revPBE predicts that MnPtNiIn in F-43m, #216 has a DOS near EF (about ±0.2 eV) of 0.584 states/eV per atom, a Fermi velocity averaged over the Fermi surface of 5.470 10⁵ m/s, a spin polarization ratio near the Fermi energy of -29.10 % and a largest atomic spin magnetic moment of 3.706 μ_B.
DFT-LDA gives In2PSb in R3m (+1.5% uniaxial strain along [0001]) a DOS near EF (about ±0.2 eV) of 0.064 states/eV per atom.